First-principles data

An unsupported 2.39-nm-thick nanosheet with (0001) faces, made of molybdenum phosphide (space group P-6m2) (thickness 15 atomic layers, two Mo-terminated surfaces, T = 300 K, I ∥ [11-20], resolved by atomic-sphere weights) was studied in r2SCAN, where its ballistic conductance projected onto layer 7 from the top (Mo), normalised to the total equals 9.5 % and its ballistic conductance projected onto layer 8 from the top (P), normalised to the total equals 0.8 %.
A freestanding NW (wire axis ∥ [110], D = 0.96 nm) of niobium arsenide (space group I41md) (20 atoms/cell, cell formula Nb10As10, 300 K, I ∥ wire axis, site-projected within atomic spheres) was studied in r2SCAN (remark: partly reconstructed from the ideal cut), where its fraction of the ballistic conductance carried by undercoordinated atoms equals 80.0 %.
A free-standing 1.86 nm thick (111) film of Cu (space group Fm-3m) (9 atomic layers, with 9 H atoms/nm² adsorbed in an ordered layer on the top face, 300 K, current along [10-1], by projection on atomic spheres) was studied in r2SCAN, where its layer-resolved ballistic conductance fraction (layer 6 from the top) equals 11.5 %, its layer-resolved ballistic conductance fraction (layer 7 from the top) equals 11.6 %, its layer-resolved ballistic conductance fraction (layer 8 from the top) equals 10.8 % and its layer-resolved ballistic conductance fraction (layer 9 from the top) equals 11.3 %.
Within r2SCAN, a freestanding NW (wire axis ∥ [110], D = 1.15 nm) of nickel monoaluminide (space group Pm-3m) (36 atoms/cell, cell formula Al18Ni18, 300 K, I ∥ wire axis, site-projected within atomic spheres) (remark: magnetic here, unlike the bulk, perhaps spuriously; functionals differ widely on its moments; its moments gain little, and may vanish with more k-points) is found to have a fraction of the ballistic conductance carried by undercoordinated atoms of 68.0 %.
Within r2SCAN, an unsupported 2.2-nm-thick nanosheet with (111) faces, made of metallic rhodium (space group Fm-3m) (10 ML, T = 300 K, I ∥ [10-1], atomic-sphere projection) (remark: magnetic here, unlike the bulk, perhaps spuriously; functionals differ widely on its moments) is found to have a layer-resolved ballistic conductance fraction (layer 1 from the top) of 11.0 %, a layer-resolved ballistic conductance fraction (layer 2 from the top) of 10.4 %, a layer-resolved ballistic conductance fraction (layer 3 from the top) of 9.1 %, a layer-resolved ballistic conductance fraction (layer 4 from the top) of 9.5 % and a layer-resolved ballistic conductance fraction (layer 5 from the top) of 10.0 %.
Within r2SCAN, a free-standing 0.75 nm thick (110) film of CoSi2 (space group Fm-3m) (4 atomic layers, with 5 N atoms/nm² adsorbed in an ordered layer on the top face, 300 K, current along [1-10], by projection on atomic spheres) is found to have a proportion of the total ballistic conductance G_bal in the nitrogen adlayer of 4.1 %, a fraction of the ballistic conductance carried by layer 1 from the top (Co/Si) of 27.3 %, a fraction of the ballistic conductance carried by layer 2 from the top (Co/Si) of 25.4 %, a fraction of the ballistic conductance carried by layer 3 from the top (Co/Si) of 17.9 % and a fraction of the ballistic conductance carried by layer 4 from the top (Co/Si) of 25.4 %.
A free-standing 1.12 nm thick (110) film of W (space group Im-3m) (5 atomic layers, 300 K, current along [1-1-1], by projection on atomic spheres) was studied in r2SCAN, where its layer-resolved ballistic conductance fraction (layer 1 from the top) equals 28.7 %, its layer-resolved ballistic conductance fraction (layer 2 from the top) equals 13.9 % and its layer-resolved ballistic conductance fraction (layer 3 from the top) equals 14.7 %.
An unsupported 1.41-nm-thick nanosheet with (110) faces, made of copper dialuminide (space group I4/mcm) (13 atomic layers, symmetric Al termination, as-cut d_12 = 1.35 Å to the subsurface Al layer, T = 300 K, I ∥ [001], atomic-sphere projection) was studied in r2SCAN, where its ballistic conductance projected onto layer 1 from the top (Al), normalised to the total equals 7.2 %, its ballistic conductance projected onto layer 2 from the top (Al), normalised to the total equals 2.9 %, its ballistic conductance projected onto layer 3 from the top (Cu), normalised to the total equals 17.1 %, its ballistic conductance projected onto layer 4 from the top (Al), normalised to the total equals 3.0 %, its ballistic conductance projected onto layer 5 from the top (Al), normalised to the total equals 7.2 % and its ballistic conductance projected onto layer 6 from the top (Al), normalised to the total equals 3.6 %.
An unsupported 1.7-nm-thick nanosheet with (001) faces, made of titanium disilicide (space group Fddd) (a < b < c setting, 8 atomic layers thick, ordered O adlayer of 5.1 atoms/nm² on the top surface, T = 300 K, transport along [1-10], projected onto atomic spheres) was studied in r2SCAN, where its fraction of the ballistic conductance carried by layer 6 from the top (Ti/Si) equals 10.7 %, its fraction of the ballistic conductance carried by layer 7 from the top (Ti/Si) equals 10.0 % and its fraction of the ballistic conductance carried by layer 8 from the top (Ti/Si) equals 17.5 %.
An unsupported 1.78-nm-thick nanosheet with (111) faces, made of iridium (space group Fm-3m) (8 atomic planes, ordered array of 7.8 H adatoms per nm² on the upper surface, at 300 K, current flow in the [10-1] direction, resolved by projecting onto atom-centered spheres) was studied in r2SCAN, where its layer-resolved ballistic conductance fraction (layer 6 from the top) equals 11.7 %, its layer-resolved ballistic conductance fraction (layer 7 from the top) equals 14.0 % and its layer-resolved ballistic conductance fraction (layer 8 from the top) equals 16.1 %.
Within r2SCAN, an unsupported 1.17-nm-thick nanosheet with (001) faces, made of molybdenum disilicide (space group I4/mmm) (9 atomic layers thick, terminated on each side by Si 1.29 Å above the next Mo plane before relaxation, ordered top-side Cl adsorption at 9.7×10¹⁴ atoms/cm², [010] transport at 300 K, resolved by projection onto atom-centered spheres) (remark: the adsorbed atoms are so close that they probably repel and overlap) is found to have a proportion of the total ballistic conductance G_bal in the chlorine adlayer of 2.9 %, a ballistic conductance projected onto layer 1 from the top (Si), normalised to the total of 2.3 %, a ballistic conductance projected onto layer 2 from the top (Mo), normalised to the total of 40.7 %, a ballistic conductance projected onto layer 3 from the top (Si), normalised to the total of 1.0 %, a ballistic conductance projected onto layer 4 from the top (Si), normalised to the total of 1.8 % and a ballistic conductance projected onto layer 5 from the top (Mo), normalised to the total of 15.9 %.
Within r2SCAN, an unsupported 1.1-nm-thick nanosheet with (100) faces, made of molybdenum (space group Im-3m) (7 atomic planes, ordered array of 10.1 F adatoms per nm² on the upper surface, at 300 K, current flow in the [001] direction, resolved by projecting onto atom-centered spheres) (remark: its moments are unsure; a lower magnetic state may have been missed) is found to have a proportion of the total ballistic conductance G_bal in the fluorine adlayer of 1.1 %, a layer-resolved ballistic conductance fraction (layer 1 from the top) of 23.8 %, a layer-resolved ballistic conductance fraction (layer 2 from the top) of 5.5 %, a layer-resolved ballistic conductance fraction (layer 3 from the top) of 10.5 %, a layer-resolved ballistic conductance fraction (layer 4 from the top) of 6.6 % and a layer-resolved ballistic conductance fraction (layer 5 from the top) of 13.7 %.